{"compound": "Sc2MnAl3", "space_group": "R-3m", "method": "r2SCAN meta-GGA", "mean Bader basin volume (Sc) [Å³]": 12.6, "mean Bader basin volume (Mn) [Å³]": 21.1, "mean Bader basin volume (Al) [Å³]": 20.0}
{"compound": "V5W11", "space_group": "P4/mmm", "method": "r2SCAN meta-GGA", "mean Bader basin volume (V) [Å³]": 10.1, "mean Bader basin volume (W) [Å³]": 17.2}
{"compound": "Ta2ZnC", "space_group": "P63/mmc", "method": "r2SCAN meta-GGA", "mean Bader basin volume (Ta) [Å³]": 14.1, "mean Bader basin volume (Zn) [Å³]": 17.7, "mean Bader basin volume (C) [Å³]": 11.0}
{"compound": "La3MgAg4", "space_group": "P4/mmm", "method": "r2SCAN meta-GGA", "mean Bader basin volume (La) [Å³]": 24.7, "mean Bader basin volume (Mg) [Å³]": 7.8, "mean Bader basin volume (Ag) [Å³]": 30.2}
{"compound": "PbBi2NiO6", "space_group": "R3", "method": "r2SCAN+U", "mean Bader basin volume (Pb) [Å³]": 14.1, "mean Bader basin volume (Bi) [Å³]": 18.7, "mean Bader basin volume (Ni) [Å³]": 9.4, "mean Bader basin volume (O) [Å³]": 13.0}
{"compound": "Zr4NbN4", "space_group": "I4/m", "method": "r2SCAN meta-GGA", "mean Bader basin volume (Zr) [Å³]": 12.6, "mean Bader basin volume (Nb) [Å³]": 18.4, "mean Bader basin volume (N) [Å³]": 12.1}
{"compound": "Sr2LaRh", "space_group": "P4/nmm", "method": "r2SCAN meta-GGA", "mean Bader basin volume (Sr) [Å³]": 49.9, "mean Bader basin volume (La) [Å³]": 25.6, "mean Bader basin volume (Rh) [Å³]": 33.7}
{"compound": "YbNi4Tl", "space_group": "F-43m", "method": "r2SCAN meta-GGA", "mean Bader basin volume (Yb) [Å³]": 13.7, "mean Bader basin volume (Ni) [Å³]": 13.0, "mean Bader basin volume (Tl) [Å³]": 19.6}